Calculated properties

B1WC run on KNaTa2O6 (Fm-3m), -4.5% biaxial strain in the (001) plane finished: calculated energy gap = 3.62 eV